With MACE-MPA-0 (machine-learned potential), we obtain for Tl3VSe2S2 (Fmm2, orthorhombic) a ΔE_mix vs. I-43m Tl3VSe4 and I-43m Tl3VS4 of -3.377 meV/atom.